1. C–N bond cleavage in chemisorbed CN, leaving C and N adatoms on Ir(100): optB88-vdW//rev-vdW-DF2 (remark: the same calculation in rev-vdW-DF2 missed its lab check) E_a from the adsorbed reactant 1.50 eV